First-principles data

compound  case  method  remark  log10[uptake rate on Cu(100) / uptake rate on Si3N4] at 250 °C
uncovered Cu(100) vs. NH2/NH-terminated amorphous Si3N4 (4.3 and 4.3 per nm² respectively)  initial uptake of MoF6 with no inhibitor, precursor at 10 Pa  transition-state theory on r²SCAN+rVV10 (no better than guessing on published processes)  this method missed its lab check on sticking probabilities; first steps on ideal surfaces, not a film's selectivity; one patch of a glass that a learned potential made; the slab has a lower form; this approach missed its lab check on selectivity; uptake on Cu(100) may be too high  0.2